DFT results

| Formula | System | Theory | Remark | Result |
|---|---|---|---|---|
| thermal ALD of Ir on Ir(111) using Ir(Me-amd)(CO)2 and NH3 | doses: 10 Pa for 2 s then 100 Pa for 10 s, with 5 s purges, Me-amd: N,N'-dimethylacetamidinate | a mean-field microkinetic model on RPBE//rev-vdW-DF2 (worse than guessing on published processes) | this model missed its lab check; the model has no sink for the precursor's carbon, so any that stays limits growth; self-limited growth; growth that counts as self-limited may still rise with the dose | net number of Ir atoms deposited per unit area per cycle at 400 °C 2.5 atoms/nm² |
| IrSi deposition on the Si-terminated (011) face of IrSi (indexed with b < a < c) by thermal ALD with successive exposures to Ir(C5H7O2)3 and SiH3Cl | doses: 10 Pa for 2 s then 100 Pa for 10 s, with 5 s purges, acac: acetylacetonate | a mean-field microkinetic model on optB88-vdW//rev-vdW-DF2 (worse than guessing on published processes) | this model missed its lab check; growth from the precursor alone may be false; the model has no sink for the precursor's carbon, so any that stays limits growth; some by-products' volatility is assumed; no growth of IrSi, with solid SiO2 favoured; that may be false, as this functional puts deposition too far uphill | net number of Ir atoms deposited per unit area per cycle at 200 °C 0.00 atoms/nm²; net number of Si atoms deposited per unit area per cycle at 200 °C 0.00 atoms/nm²; net number of Ir atoms deposited per unit area per cycle at 300 °C 0.12 atoms/nm²; net number of Si atoms deposited per unit area per cycle at 300 °C 0.19 atoms/nm² |